Computed values

r2SCAN gives Zr3Mn8In [P3m1] a states at the Fermi level of 0.67 per eV per atom.

r2SCAN gives Al3 Si2 Sr3 [No. 63] a states at the Fermi level of 0.35 per eV per atom.

r2SCAN predicts that Ag7 Se1 [No. 225] has a states at the Fermi level of 0.22 per eV per atom.

r2SCAN predicts that ScHf3Zr3N8 [R-3m] has a states at the Fermi level of 0.13 per eV per atom.

r2SCAN gives Cu2 Pd1 Zr1 [No. 59] a states at the Fermi level of 0.46 per eV per atom.

r2SCAN+U gives Cl2 Cu3 F6 Ge1 [No. 12] a states at the Fermi level of 0.20 per eV per atom.

r2SCAN gives Al12 Ca1 Ni6 [No. 166] a states at the Fermi level of 0.15 per eV per atom.

r2SCAN gives Ti5GaAl4 [P4/mmm] a states at the Fermi level of 0.75 per eV per atom.

r2SCAN predicts that Ba3 Pd4 Zn7 [No. 12] has a states at the Fermi level of 0.42 per eV per atom.

r2SCAN gives Ge1 La1 Ni2 P1 [No. 107] a states at the Fermi level of 0.48 per eV per atom.

r2SCAN gives La8Ag2Zn [C2/m] a states at the Fermi level of 1.12 per eV per atom.

r2SCAN+rVV10 predicts that MnAuSe2 [Ibam] has a states at the Fermi level of 0.080 per eV per atom.